With HSE06, we obtain for isolated Pd adatom on an unsupported InSe monolayer (remark: such sites, shapes and spins missed their lab check) a Bader charge of the Pd atom in charge state 0 of -0.24 e, a net magnetic moment from spin at q = -1 of 1 Bohr magnetons, a nearest-neighbour Pd–Se distance in charge state -1 of 2.42 Å, a vertical distance of Pd above the outermost atomic plane, charge -1 of 0.11 Å and a Bader charge of the Pd atom in charge state -1 of -0.23 e.

With r2SCAN+rVV10, we obtain for palladium in an interstitial position (Pdᵢ) in zinc-blende InP (space group F4̄3m, #216) a Bader charge of the Pd atom in charge state +1 of -0.19 e and a Bader charge of the Pd atom in charge state 0 of -0.26 e.

Calculations on interstitial Pd in zinc-blende AlAs (space group F-43m) with r2SCAN yield a Bader charge of the Pd atom in charge state +1 of -0.49 e and a Bader charge of the Pd atom in charge state 0 of -0.64 e.